Within evGW0@r2SCAN, Bi$_2$O$_7$Si$_2$ (C2/m, monoclinic) (-0.5% equibiaxial strain in (001)) is found to have a calculated E$_g$^dir of 4.132 eV.
copper niobium sulfide (Cu$_3$NbS$_4$) (P$\bar{4}$3m, cubic) (cell parameters taken from Cu$_3$VS$_4$) was studied in GW (G0W0 from HSE06), where its calculated E$_g$^dir equals 3.151 eV.
Within HSE06+D3(BJ), BrCl$_3$Sn (Pmn2$_1$, orthorhombic) is found to have a calculated E$_g$^dir of 4.343 eV.
InN$_5$Sc$_4$ (I4/m, tetragonal) (-0.75% equibiaxial strain in (001)) was studied in DFT (PBEsol), where its calculated E$_g$^dir equals 1.384 eV.
Within HSE06 hybrid DFT, CaO$_8$P$_2$Ti (C2/m, monoclinic) (+1.2% equibiaxial strain in (100)) is found to have a calculated E$_g$^dir of 4.073 eV and a 50th-percentile optical transition energy of 11.48 eV.
Bi$_5$S$_4$SbTe$_5$ (P3m1, trigonal) (+1% equibiaxial strain in (0001)) was studied in DFT-LDA, where its calculated E$_g$^dir equals 0.190 eV.
cesium bromodichloride (CsBrCl$_2$) (P6$_3$/mmc, hexagonal) (+2% equibiaxial strain in (0001)) was studied in vdW-DF, where its calculated E$_g$^dir equals 2.220 eV.
Within SCAN, AlIn$_2$O$_6$Sc (C2/m, monoclinic) is found to have a calculated E$_g$^dir of 2.174 eV.
antiperovskite GeOSr$_3$ (Pnma, orthorhombic) (+0.75% equibiaxial strain in (001)) was studied in r2SCAN-L, where its calculated E$_g$^dir equals 0.611 eV.
CuGaMg$_2$Te$_4$ (I$\bar{4}$2m, tetragonal) was studied in HSE06 hybrid DFT, where its calculated E$_g$^dir equals 1.891 eV.
B5PAs4 (R3m) was studied in evGW0@PBEsol, where its calculated E$_g$^dir equals 3.341 eV.
Within HSE06 hybrid DFT, Lu$_2$O$_{12}$Pb$_2$W$_2$Zn (R$\bar{3}$, rhombohedral) (cell parameters taken from Pb$_2$La$_2$ZnW$_2$O$_{12}$) is found to have a calculated E$_g$^dir of 3.889 eV.
Al$_5$As$_4$In$_2$P$_3$ (R3m, rhombohedral) (P = 0.5 GPa) was studied in HSE06 hybrid DFT, where its calculated E$_g$^dir equals 1.906 eV.
Within HSE06 hybrid DFT, CuS$_7$Sc$_3$Si (P6$_3$, hexagonal) ([1$\bar{1}$00], [11$\bar{2}$0] shear strain component = +1.12%) is found to have a calculated E$_g$^dir of 2.604 eV.
Within r2SCAN+D3(BJ), CH$_3$GeNO (Pnma, orthorhombic) is found to have a calculated E$_g$^dir of 5.570 eV.
Within EV93, Hg3Cd2S5 (R3m) (on the lattice of Pb3Cd2S5) is found to have a calculated E$_g$^dir of 0.210 eV.